Simulation summary

ordered Mg₀.₅Zn₀.₅O (Cm), (010)-plane biaxial strain: +1% / rigid-ion Morse (force field) / elastic strain energy: 1.044 meV atom⁻¹ / average in-plane stress (tensile positive): 1.445 GPa
HgCd5Te6 (Cm) / GGA-PBEsol / ΔH_f: -0.34 eV/atom
NbN (niobium nitride) (Fm3̄m) / GGA-PBE (remark: doubtful: it includes the strain energy of another functional's geometry) / ΔE relative to the WZ phase: -204.0 meV atom⁻¹
PbZnSSe (R3m) / PET-MAD-S 1.6 (machine-learned potential) (remark: without LO-TO splitting) / maximum zone-center phonon frequency (no LO-TO splitting): 298 cm^-1